1. ordered Cd0.5Hg0.5S0.5Te0.5 (space group R3m, No. 160), (11-20) surface plane, 4.4 Å film: PET-OMat-S (machine-learned potential) surface energy 0.10 J/m²
2. NbCrN (space group P4/nmm, No. 129), (100) surface plane, 7.5 Å film: r2SCAN (remark: doubtful: it includes the strain energy of another functional's geometry) surface energy 2.86 J/m²
3. Ni3Sn (space group Pmmn), (100) surface, 4.2 Å film: PET-OMat-S (machine-learned potential) surface energy 1.33 J/m²
4. C54-TiSi2, (001) surface plane, 10.6 Å film: PBEsol surface energy 2.12 J/m²
5. PbHCl (space group P6_3/mmc, No. 194), (11-20) surface plane, 5.9 Å film: r2SCAN (remark: doubtful: it includes the strain energy of another functional's geometry) surface energy 0.18 J/m²
6. InAgTe2 (space group P-42_1m, No. 113), (100) surface plane, 14.7 Å film: PBEsol (remark: doubtful: it includes the strain energy of another functional's geometry) surface energy 0.18 J/m²
7. PtNiCuAl2 (space group P3m1, No. 156), (11-20) surface plane, 4.1 Å film: PBE (remark: doubtful: it includes the strain energy of another functional's geometry) surface energy 1.37 J/m²
8. 2H-AuAlO2 (space group P63/mmc), (11-20) surface, 4.4 Å film: MACE-MPA-0 (machine-learned potential) surface energy 1.24 J/m²
9. FeCo2 (space group P-3m1), (0001) surface, 12.3 Å film: PBE surface energy 2.24 J/m²
10. MgZnO2 (space group Cm), (010) surface, 8.3 Å film: MACE-MPA-0+D3(BJ) (machine-learned potential) surface energy 1.48 J/m²
11. TiSe (space group Pnma, No. 62), (001) surface plane, 6.2 Å film: SevenNet-0 (machine-learned potential) surface energy 0.47 J/m²
12. Mg3Zn2O5 (space group C2/m), (100) surface, 4.4 Å film: PBE surface energy 2.33 J/m²
13. ordered TiSi0.5Ge0.5 (space group P2_1/m, No. 11), (010) surface plane, 7.3 Å film: PBEsol surface energy 1.92 J/m²
14. GeSiN2O (space group Cm), (010) surface, 6.0 Å film: PET-OMat-S (machine-learned potential) surface energy 1.79 J/m²
15. MgBC (space group P-6m2, No. 187), (11-20) surface plane, 7.1 Å film: PW91 (remark: doubtful: it includes the strain energy of another functional's geometry) surface energy 1.46 J/m²
16. ordered In0.6Ga0.4As (space group Cm, No. 8), (11-20) surface plane, 4.2 Å film: MACE-MPA-0 (machine-learned potential) surface energy 0.41 J/m²
17. ordered Cd0.2Hg0.8Te (space group I-4m2, No. 119), (100) surface plane, 4.7 Å film: PBE surface energy 0.10 J/m²
18. CoSbS (space group Pbca), (001) surface, 17.3 Å film: PBEsol surface energy 0.88 J/m²
19. ZnSiN2 (space group P3m1, No. 156), (11-20) surface plane, 6.1 Å film: PBEsol surface energy 1.22 J/m²
20. ordered Ta0.5Nb0.5C (space group R-3m, No. 166), (010) surface plane, 4.7 Å film: PET-OMat-S (machine-learned potential) surface energy 2.97 J/m²
21. marcasite-type FeP2 (space group Pnnm, No. 58), (010) surface plane, 14.0 Å film: LAK (remark: doubtful: it includes the strain energy of another functional's geometry) surface energy 1.51 J/m²
22. Sr3CrN3 (space group P6_3/m, No. 176), (0001) surface plane, 13.1 Å film: PBEsol (remark: doubtful: it includes the strain energy of another functional's geometry) surface energy 0.72 J/m²
23. ordered Cd0.8Zn0.2S0.4Se0.6 (space group Imm2, No. 44), (100) surface plane, 8.3 Å film: PBEsol surface energy 0.37 J/m²
24. CdSbS2Br (space group C2/m, No. 12), (010) surface plane, 3.9 Å film: r2SCAN+D3(BJ) (remark: doubtful: it includes the strain energy of another functional's geometry) surface energy 0.29 J/m²
25. TiW2 (space group Fmmm), (100) surface, 7.9 Å film: SevenNet-l3i5 (machine-learned potential) surface energy 3.79 J/m²
26. AuCuSnBi (space group P3m1, No. 156), (11-20) surface plane, 6.7 Å film: PET-OMat-S (machine-learned potential) surface energy 0.53 J/m²
27. fcc La, (001) surface plane, 15.4 Å film: PBEsol surface energy 0.82 J/m²
28. CrVP2 (space group Imm2, No. 44), (010) surface plane, 9.4 Å film: LDA (remark: doubtful) surface energy 3.11 J/m²
29. hcp Ni (space group P63/mmc), (0001) surface, 6.1 Å film: LDA surface energy 2.41 J/m² [experimental value: Ni (Fm-3m): mean surface energy = 1.82 J/m²]
30. IrCu2Al3 (space group Cmmm, No. 65), (100) surface plane, 6.3 Å film: PBE (remark: doubtful: it includes the strain energy of another functional's geometry) surface energy 1.17 J/m²
31. B1 VC, (001) surface plane, 22.6 Å film: r2SCAN surface energy 1.33 J/m² [experimental value: VC (Fm-3m): mean surface energy = 1.35 J/m²]
32. Fe2CoNiB2 (space group Fmm2, No. 42), (110) surface plane, 3.5 Å film: LDA surface energy 3.08 J/m²